HfZrAg2, (110)-oriented film, approx. thickness 7 Å, Nb instead of the outermost Zr by GGA-PBEsol -> near-Fermi-level density of states (DOS, window half-width ≈ 0.2 eV) 0.821 states/eV per atom
hexagonal ZrNi2Sn (P6_3/mmc, no. 194), (10-10) slab, d_slab = 3.7 Å by r2SCAN+rVV10 -> near-Fermi-level density of states (DOS, window half-width ≈ 0.2 eV) 0.707 states/eV per atom